Simulation summary

r2SCAN predicts that Sr substituting for Ba in Ba2OsInO6 (space group Fm-3m) (1 in 8) (remark: not the ground state) has a lattice constant a of 8.220 Å, a mean distance from the doped site to its 12 nearest neighbours of 2.872 Å and a change in volume per atom of -0.617 %.

PBEsol predicts that tetragonal K$_3$RbCl$_8$F$_4$ (space group I4/mmm) has a volume of 24.6 Å³/atom.

TASK gives monoclinic MnRuIr$_4$ (space group P2/m) a calculated band gap of 0.00 eV.

r2SCAN predicts that a neutral oxygen monovacancy (V$_{O}$) (3-fold site) in trigonal BaMnS$_2$O$_8$ (space group P321) (36 atoms per supercell) has a mean outward shift of the defect site's first shell of neighbours of -0.218 Å and a largest shift of a host atom of 0.785 Å.

PBEsol gives the tetragonal Zr$_5$Fe$_4$Co(110) surface (space group P4/mmm) (slab thickness = 8.9 Å) a surface energy of 2.09 J/m2.

r2SCAN gives V substituting for Mn in MnRhCoGa (space group F-43m) (1 in 8) (remark: doubtful) a density of states within about 0.4 eV of the Fermi level of 0.470 states/eV per atom, a spin polarisation near the Fermi level of 14.36 %, a net spin moment of the cell of 32.26 μB and a largest spin moment on one atom of 3.549 μB.

r2SCAN predicts that the NiAs-type niobium(II) sulfide(11-20) surface (slab thickness = 6.5 Å) has a density of states within about 0.2 eV of the Fermi level of 0.664 states/eV per atom.

OFR2 predicts that ScHf2Zr4Ti (space group P4/mmm) has a density of states within about 0.4 eV of the Fermi level of 1.483 states/eV per atom.

PBEsol+SOC predicts that the orthorhombic UTcC$_2$(001) surface (space group Pnma) (slab thickness = 16.4 Å) (remark: doubtful: it includes the strain energy of another functional's geometry) has a surface energy of 2.97 J/m2.

BLYP gives the (100) surface of CaRuSn (space group P4/nmm) (13.5 Å film) (remark: doubtful: it includes the strain energy of another functional's geometry) a surface energy of 0.80 J/m2.

SevenNet-0+D3(BJ) (machine-learned potential) gives cubic Cs$_2$LiAlH$_6$ (space group Fm-3m) an energy of formation of -0.32 eV/atom.

r2SCAN+SOC predicts that hexagonal Zr$_6$RuIn$_2$ (space group P-62m) has an energy of formation of -0.37 eV/atom.

SG4 predicts that a substitutional cadmium impurity at the zinc site (Cd$_{Zn}$) in tetragonal K$_2$NaZnF$_6$ (space group I4/m) (1 of 4 replaced) (remark: doubtful: it includes the strain energy of another functional's geometry) has a substitution energy of 0.98 eV.

LDA gives the rhombohedral RbGdO$_2$(11-20) surface (space group R-3m) (slab thickness = 5.3 Å) (remark: doubtful: it includes the strain energy of another functional's geometry) a surface energy of 1.22 J/m2.

HSE06 predicts that the orthorhombic BaIrP(010) surface (space group Cmce) (slab thickness = 7.7 Å) (remark: doubtful) has a calculated band gap of 0.24 eV.

r2SCAN gives a substitutional zinc impurity at the cobalt site (Zn$_{Co}$) (next to 8 Co and 4 Rh) in tetragonal Rh$_4$Co$_5$ (space group I4/mmm) (1 of 15 replaced) a density of states within about 0.4 eV of the Fermi level of 0.911 states/eV per atom, a spin polarisation near the Fermi level of -45.33 %, a net spin moment of the cell of 39.08 μB and a largest spin moment on one atom of 2.150 μB.